DFT results

OFR2 run on beta2-ThNa2F6, (10-10) face, 10.4 Å thick film (remark: doubtful: it includes the strain energy of another functional's geometry) finished: surface energy = 0.32 J/m²
DFT-PBEsol run on Na2Li2SrP2 [R-3m], (11-20) surface, 8.8 Å film finished: surface energy = 0.70 J/m²
rev-vdW-DF2 run on Sn2Rh [No. 140], (101) face, 6.4 Å thick film (remark: doubtful: it includes the strain energy of another functional's geometry) finished: surface energy = 1.03 J/m²
hybrid DFT (HSE06) run on Rh2Pt [I4/mmm], (100) surface, 9.5 Å film (remark: doubtful: it includes the strain energy of another functional's geometry) finished: surface energy = 2.44 J/m²
SevenNet-0 (machine-learned potential) run on In2SrI4 [No. 12], (100) face, 12.2 Å thick film finished: surface energy = 0.03 J/m²
DFT-PBEsol run on Al2NiSr [No. 166], (11-20) face, 12.5 Å thick film finished: surface energy = 1.18 J/m²
MACE-MPA-0 (machine-learned potential) run on ScMnSi [P4/nmm], (100) surface, 9.4 Å film finished: surface energy = 1.77 J/m²
MS2 run on CsBr2 [No. 139], (110) face, 13.8 Å thick film (remark: doubtful: it includes the strain energy of another functional's geometry) finished: surface energy = 0.08 J/m²
DFT (LDA) run on GaInLa2 [No. 123], (110) face, 10.7 Å thick film (remark: doubtful: it includes the strain energy of another functional's geometry) finished: surface energy = 0.99 J/m²
WC run on Al2CoY [No. 63], (001) face, 7.0 Å thick film (remark: doubtful: it includes the strain energy of another functional's geometry) finished: surface energy = 1.79 J/m²
mBEEF run on IrSr6Ba8 [No. 148], (11-20) face, 11.4 Å thick film (remark: doubtful: it includes the strain energy of another functional's geometry) finished: surface energy = 0.33 J/m²
DFT-PBEsol run on Cr3V5 [No. 123], (110) face, 4.1 Å thick film finished: surface energy = 3.09 J/m²